First-principles data

Cs$_{2}$MgHgF$_{6}$ (Fm$\bar{3}$m, No. 225); PBEsol; mean linear thermal expansion at 300 K in the full quasi-harmonic approximation by PBEsol: 23.7 10⁻⁶/K; share of the positive part of the expansion at 300 K that modes with a negative Grüneisen parameter cancel, by PBEsol: 0.0 %